Simulation summary

formula  space group  case  method  remark  result
OH-terminated a-MoO₃ (4.1 OH/nm²) as a model for molybdenum native oxide  -  reaction OH* + H2 → H* + H2O, supercell area of 1.46 nm²  rev-vdW-DF2//r2SCAN+rVV10  not checked against measurements; one patch of a glass that a learned potential made  ΔE, separated reactants → adsorbed products 1.07 eV
amorphous Ta₂O₅ with 4.7×10¹⁴ OH/cm²  -  reaction MoOCl4 → MoOCl3* + Cl* (with one of the surface's O pulled off it and onto the Mo), cell footprint 1.27 nm², gas pressure set to 10 Pa  transition-state theory on ωB97M-V//r2SCAN+rVV10  r2SCAN+rVV10 missed its lab check on sticking probabilities; a lower path may exist; includes a surface proton's move; one patch of a glass that a learned potential made; the slab has a lower form; with estimated vibrations  base-10 logarithm of the unimolecular rate constant from the adsorbed state in s⁻¹ at 250 °C 9.4
α-quartz SiO₂  -  defect pair of an As-for-Si substitution and a Mg-for-Si substitution, charge 0, spin 1/2, about C1 symmetry, nucleus: Si with 4 O at 1.61 Å, 1.61 Å from the atom with the most spin  DD-PBE0 on HSE06 geometries  HSE06, which gave the structure, may spread the hole too far; the isotropic part lacks core polarization  ²⁹Si a_iso 28.9 MHz; ²⁹Si anisotropic hyperfine parameter b (with A∥ = a + 2b) 0.69 MHz
Mo⁻ + Cl channel of DEA to gaseous MoCl  -  -  CCSD(T)//ωB97X-D3(BJ)  not checked against measurements  thermochemical onset at 0 K 3.02 eV
Cl* + Si₂H₆* → HCl* + SiH₃SiH₂* on Si-terminated C54-structured TiSi₂(111)  -  -  r2SCAN+rVV10//rev-vdW-DF2  not checked against measurements  Δ_rE for separately adsorbed species 0.77 eV
hydroxylated m-HfO₂(-111) slab with 2.3 singly coordinated and 2.3 bridge-bonded OH groups per nm² of surface  -  C atom (in CH3; bonded to 3 H, and to O of the surface) of reacted CH2 (turned into CH3 (with H from the slab, on O)), adsorption density 0.76 nm⁻²  PBEsol ΔSCF on r2SCAN+rVV10 geometries  not checked against measurements; other products may be lower  XPS chemical shift of C 1s vs. C bonded to 4 H in CH₄(g) 0.06 eV
isolated Br atom on a freestanding graphene monolayer with a single C vacancy defect  -  -  HSE06-D3(BJ) on r2SCAN+rVV10 geometries  r2SCAN+rVV10 missed the one such barrier measured; the atom probably desorbs more easily than it passes; partly strain, at r2SCAN+rVV10's lattice constant  E_a for sheet penetration from the landing site 5.33 eV
4H-SiC  P63mc  Ge on Si's site next to interstitial H, 4H polytype, charge 0, spin 1/2, on the quasi-cubic site of Si, about Cs symmetry, nucleus: Ge with 4 C at 1.95 to 1.96 Å, part of the defect, 2.5 Å from the atom with the most spin  HSE06  this charge is never the stable one; the isotropic part lacks core polarization  ⁷³Ge A-tensor principal component with the smallest absolute value -5.57 MHz; ⁷³Ge hyperfine principal value A_2 (ordered by magnitude) -5.74 MHz; largest-magnitude principal value of the ⁷³Ge hyperfine tensor -6.88 MHz
short-circuited Ru(0001)/Pca2_1-Hf₀.₅Zr₀.₅O₂(111)/Ru(0001) heterostructure  -  6 cation planes thick, ordered alloy, at +2% biaxial strain, hcp Ru strained to fit the film, abrupt single-domain model, polarization counted from cubic fluorite  LDA on r2SCAN+rVV10 geometries  the same calculation in r2SCAN+rVV10 missed its lab check; includes any change in the interface's bonding  change in the interfacial barrier E_C − E_F on ferroelectric switching (P away from minus toward the electrode) -0.17 eV
InGaZnO₄  P2/m, #10  defect pair of a Si-for-Ga substitution and a Si-for-Ga substitution, Ga and Zn ordered in rows, charge +2, Ci but nearly C2h symmetry, local vibrational mode: the 6th highest of 8  r²SCAN  its lab check passed, but had no case like this  harmonic isotope shift for ²⁸Si → ³⁰Si at both Si atoms of the defect -6.4 1/cm
β-Si₃N₄  -  N-on-Si antisite defect, M_tot = 1 μ_B at q = 0, M_tot = 0 μ_B at q = -1, metastable state at q = -1  DD-r2SCAN  from an extrapolated curve; such barriers missed their lab check, and real ones can be far lower  hole capture barrier E_b (classical, CCD, initial charge state q = -1) 2.06 eV
V₂AlC  P6₃/mmc, #194  Si interstitial migration  r²SCAN  -  μ(Si) in the lowest-energy state 0.0 μB; relaxation volume in the lowest-energy state 12.9 Å³; minimum Si-Al distance in the ground state 2.24 Å; minimum Si-V distance in the ground state 2.64 Å
amorphous In-Ga oxide (In:Ga = 1:2)  -  In atom (with a share of the trapped electrons; neighbours O at 2.10, 2.17, 2.18, 2.23 and 2.38 Å; nearest metal Ga at 3.06 Å; 2.55 Å from the defect) at interstitial H (charge -1; as a hydroxyl; nearest metals Ga at 2.5 Å, In at 2.6 Å, Ga at 2.7 Å, In at 2.7 Å and In at 3.5 Å)  LAK on r2SCAN geometries  such values missed their lab check, which had only other elements; a learned potential made the glass; metals trap two of the electrons, and in HSE06 such forms are almost never as stable as charge +1; includes a lasting rearrangement of the glass  C_Q (e²qQ/h) of ¹¹⁵In -139 MHz; electric-field-gradient (EFG) asymmetry η 0.86
the aqueous equilibrium [Sb(OH)6]⁻ + Cl⁻ + H⁺ ⇌ [SbCl(OH)5]⁻ + H2O  -  -  ωB97M-V/SMD//B3LYP-D4 with 12 explicit outer waters  not checked against measurements, and ωB97M-V/SMD's mean absolute error on binding constants is 1.8 log units  log10 equilibrium constant (25 °C) -0.1; standard reaction Gibbs energy at 25 °C 0.8 kJ mol⁻¹
SiHBr* → SiH* + Br* on the Si-terminated NbSi₂(10-12) surface  -  -  rev-vdW-DF2  this method missed its lab check; an earlier saddle may be higher  reaction barrier measured from the adsorbed reactant 0.42 eV
ZnO  -  interstitial Ru atom, under the most favourable growth conditions for the dopant, Δμ_Ru = 0 eV relative to the elemental phase  r2SCAN with HSE06 band edges  a lower state may be missing; the defect may not keep this charge in a larger cell; an unsure finite-size correction; not checked against measurements  defect formation energy of the +5 charge state for E_F at the valence band edge 0.41 eV